r²SCAN run on TaMoB2 in Amm2 finished: elongation of the equilibrium morphology = 1.02, Wulff shape flatness = 1, fractional area of the dominant set of symmetry-equivalent faces on the Wulff polyhedron = 54 %, Wulff-shape surface energy Σγ_hkl A_hkl/ΣA_hkl = 3.003 J/m^2, formation energy of a 5 nm nanoparticle = -0.450 eV atom⁻¹, equilibrium morphology sphericity = 0.93
r²SCAN run on WPd7 in I4/mmm, #139, (114)-oriented surface finished: work function = 5.03 eV
a fit to the RPA's screening (on r2SCAN's bands) run on Sr3Nb2O8 in R-3m finished: range-separation parameter = 1.38 Å⁻¹
r2SCAN+rVV10 run on Sn2Te5 in C2/m, (100) surface finished: electron affinity at the semilocal level = 4.31 eV, depth of the valence band maximum below the vacuum level in semilocal DFT = 4.49 eV
r2SCAN+rVV10 run on YPd3S4 in Pm-3n, #223, (211)-oriented surface, another cut of the same face finished: surface energy = 1.11 J/m^2
r²SCAN run on BaZnO2 in Cmcm finished: crystal density = 6.29 g/cm³, energy relative to competing phases = 6 meV/atom, cohesive energy = 4.55 eV atom⁻¹
r²SCAN run on Mg36FeIr17 in P4/mmm, #123 (remark: the magnetic order is undecided) finished: magnetic moment per atom = 0.00 μB per atom
r²SCAN run on KNdO2 in R-3m, #166, interstitial Cu (Cu_{i}) (remark: may include the filling of a band) finished: Cu binding energy (one added atom) = -4.30 eV
r2SCAN, over all directions run on Rb2AgBiCl6 in Fm-3m finished: effective mass of electrons = 0.40 m₀
RPBE run on HfTi2N3 in P-3m1, #164, (01-12)-oriented surface, slab: large finished: DFT-RPBE adsorption energy E_ads of H = -0.29 eV
r2SCAN+rVV10 run on BaMg2S3 in Immm, (010) surface finished: E_vac − E_VBM = 4.93 eV
r²SCAN run on Fe2Co2Al in I4/mmm, #139 finished: crystal density = 7.40 g/cm³, energy relative to competing phases = 31 meV/atom, cohesive energy = 4.76 eV atom⁻¹, D(E_F) = 0.34 per eV per atom